Simulation summary

Ba2Au3 (R-3m)
functional: HSE06
calculated electronic band gap: 0.0 eV

BeMg$_{2}$ZnSeTe$_{3}$ (Amm2)
functional: PBEsol
aggregate shear-wave velocity V$_{S}$: 2.051 km s⁻¹
Θ$_{D}$ (elastic): 227.3 K

AgSbS (C2/m), at 3 GPa
functional: r2SCAN
length of lattice vector a: 7.218 Å
lattice parameter b: 4.369 Å
c lattice constant: 8.600 Å
calculated density: 6.411 g/cm^3
mean nearest-neighbor separation: 2.493 Å
shortest Sb–neighbor distance in the first coordination shell: 2.495 Å

WMo$_{2}$Pt (P4$_{2}$/mmc)
functional: EAM (force field)
shear modulus (VRH average): 114.6 GPa
VRH Young's modulus: 302.6 GPa
single-crystal elastic constant C11: 473.0 GPa
single-crystal elastic constant C12: 181.1 GPa
single-crystal elastic constant C13: 181.5 GPa
single-crystal elastic constant C33: 500.0 GPa